First-principles data

Q: What does r²SCAN0 give for lanthanum tantalate (LaTaO4) (space group P2/c)?
A: The formation energy from the elements is -3.58 eV/atom.

Q: What does vdW-DF-cx give for Pb2ThO4 (space group I4/mmm)?
A: The formation energy from the elements is -2.33 eV/atom.

Task: estimate the r2SCAN meta-GGA result for Li31MnO8SeCl15 (space group Pm).
Answer: formation energy from the elements -1.97 eV/atom

Task: estimate the r2SCAN meta-GGA result for TlRh3O6 (space group P-1).
Answer: formation energy from the elements -0.93 eV/atom

Task: estimate the r2SCAN meta-GGA result for Sc2NiAl8 (space group P4/mmm).
Answer: formation energy from the elements -0.50 eV/atom

Q: What does r²SCAN+U give for LiMg4AlV4O10 (space group P-1)?
A: The formation energy from the elements is -2.66 eV/atom.

Q: What does r²SCAN+rVV10 give for As6S5 (space group P1)?
A: The formation energy from the elements is -0.12 eV/atom.

Q: What does r2SCAN meta-GGA give for copper molybdate-III (space group P-1)?
A: The formation energy from the elements is -1.65 eV/atom.
When it is measured, the formation enthalpy is -226.6 kcal/mol, or -1.638 eV/atom.

Task: estimate the r2SCAN meta-GGA result for ordered KTa0.5Nb0.5O3 (space group P-1).
Answer: formation energy from the elements -2.80 eV/atom

Q: What does r²SCAN+rVV10 give for CsTa7Mo6N18 (space group P-62m)?
A: The formation energy from the elements is -0.89 eV/atom.

Task: estimate the r2SCAN meta-GGA result for Sc4AsSe4 (space group I4/m).
Answer: formation energy from the elements -1.81 eV/atom

Task: estimate the r2SCAN meta-GGA result for CuBO2 (space group I-42d).
Answer: formation energy from the elements -1.60 eV/atom

Task: estimate the r2SCAN meta-GGA result for Ca3Pd2 (space group R-3).
Answer: formation energy from the elements -0.62 eV/atom

Q: What does HSE06+D3 give for Pt2BP7F24 (space group Pm)?
A: The formation energy from the elements is -2.42 eV/atom.

Task: estimate the r²SCAN+U+rVV10 result for copper germanate (CuGeO3) (space group C2/m).
Answer: formation energy from the elements -1.44 eV/atom

Q: What does r²SCAN+D4 give for Ti2Nb4N3Cl5F (space group Pc)?
A: The formation energy from the elements is -1.70 eV/atom.